Within PBEsol, PtSbAs(110) (P2₁/c) (film 8.8 angstroms in thickness) is found to have a surface energy of 1.31 J/m2.
Hf₂CoSn(100) (P2₁/m) (film 16.3 angstroms in thickness) was studied in r²SCAN+rVV10 (remark: doubtful: it includes the strain energy of another functional's geometry), where its surface energy equals 1.63 J/m2.
Nb₂W₂Mo₃(100) (C2/m) (film 5.0 angstroms in thickness) was studied in PET-OMat-S (machine-learned potential), where its surface energy equals 2.85 J/m2.
Experiment gives Ag (Fm-3m) a mean surface energy of 1.14 J/m². Within TM, face-centered cubic Ag(311) (film 12.2 angstroms in thickness) (remark: doubtful: it includes the strain energy of another functional's geometry) is found to have a surface energy of 1.39 J/m2.
Within HSE06, Heusler YAu₂In(110) (film 7.3 angstroms in thickness) (remark: doubtful: it includes the strain energy of another functional's geometry) is found to have a surface energy of 1.00 J/m2.
Within MACE-MPA-0 (machine-learned potential), IrNi₂Sb₆(112̄0) (P3̄1m) (film 13.3 angstroms in thickness) is found to have a surface energy of 0.81 J/m2.
Within CHGNet 0.3.0 (machine-learned potential), the (110) surface of CeAl (Cmcm) (20.2 Å film) is found to have a surface energy of 0.71 J/m2.
Within HSE06, TaCuZn₂(110) (P4/mmm) (film 5.9 angstroms in thickness) (remark: doubtful: it includes the strain energy of another functional's geometry) is found to have a surface energy of 1.95 J/m2.
Within SCAN+rVV10, the (010) surface of MgCdZnSe3 (Imm2) (6.2 Å film) (remark: doubtful: it includes the strain energy of another functional's geometry) is found to have a surface energy of 0.55 J/m2.
Within HSE06, Zr₃CuAl₃Si₂(101̄0) (P6̄2m) (film 5.8 angstroms in thickness) (remark: doubtful: it includes the strain energy of another functional's geometry) is found to have a surface energy of 1.84 J/m2.
Within AM05, the (10-10) surface of Rh2Ga2Ge (P-3m1) (3.6 Å film) (remark: doubtful: it includes the strain energy of another functional's geometry) is found to have a surface energy of 1.72 J/m2.
Within r²SCAN, WTiSiGe₃(100) (C2) (film 4.2 angstroms in thickness) is found to have a surface energy of 1.11 J/m2.
The (100) surface of K2HgSnSe4 (I-42m) (12.0 Å film) was studied in PBEsol, where its surface energy equals 0.21 J/m2.
As measured, Ti (P63/mmc) has a mean surface energy of 1.7 J/m². Within EAM (force field), Ti(112̄0) (R3̄m) (film 7.2 angstroms in thickness) is found to have a surface energy of 1.51 J/m2.
Within PBEsol, AuCuZn₂(100) (Pmmn) (film 8.8 angstroms in thickness) is found to have a surface energy of 1.10 J/m2.
Within HSE03, MgHfN₂(101̄0) (R3̄m) (film 3.7 angstroms in thickness) (remark: doubtful: it includes the strain energy of another functional's geometry) is found to have a surface energy of 2.16 J/m2.